{"formula": "Nb3V2W4", "sg": "P-3m1", "xc": "r2SCAN meta-GGA", "avg. Bader vol. (Nb) [Å³]": 14.7, "avg. Bader vol. (V) [Å³]": 10.9, "avg. Bader vol. (W) [Å³]": 19.3}
{"formula": "YNi12B6", "sg": "R-3m", "xc": "r2SCAN meta-GGA", "avg. Bader vol. (Y) [Å³]": 14.7, "avg. Bader vol. (Ni) [Å³]": 10.5, "avg. Bader vol. (B) [Å³]": 7.8}
{"formula": "BaLaAu2", "sg": "P4/mmm", "xc": "r2SCAN meta-GGA", "avg. Bader vol. (Ba) [Å³]": 28.4, "avg. Bader vol. (La) [Å³]": 22.2, "avg. Bader vol. (Au) [Å³]": 33.5}
{"formula": "MgMn4Cr2O12", "sg": "C2", "xc": "r2SCAN+U+rVV10", "avg. Bader vol. (Mg) [Å³]": 5.2, "avg. Bader vol. (Mn) [Å³]": 6.8, "avg. Bader vol. (Cr) [Å³]": 7.6, "avg. Bader vol. (O) [Å³]": 13.0}
{"formula": "Li2AgSiF8", "sg": "Cmmm", "xc": "r2SCAN meta-GGA", "avg. Bader vol. (Li) [Å³]": 3.2, "avg. Bader vol. (Ag) [Å³]": 15.2, "avg. Bader vol. (Si) [Å³]": 2.3, "avg. Bader vol. (F) [Å³]": 13.4}
{"formula": "Rb2MnMoN4", "sg": "C2", "xc": "r2SCAN meta-GGA", "avg. Bader vol. (Rb) [Å³]": 25.1, "avg. Bader vol. (Mn) [Å³]": 9.1, "avg. Bader vol. (Mo) [Å³]": 12.4, "avg. Bader vol. (N) [Å³]": 17.5}
{"formula": "Gd2YN3", "sg": "P-3m1", "xc": "r2SCAN meta-GGA", "avg. Bader vol. (Gd) [Å³]": 15.1, "avg. Bader vol. (Y) [Å³]": 13.2, "avg. Bader vol. (N) [Å³]": 15.8}
{"formula": "ZrAuZn2", "sg": "F-43m", "xc": "r2SCAN meta-GGA", "avg. Bader vol. (Zr) [Å³]": 14.0, "avg. Bader vol. (Au) [Å³]": 23.4, "avg. Bader vol. (Zn) [Å³]": 15.2}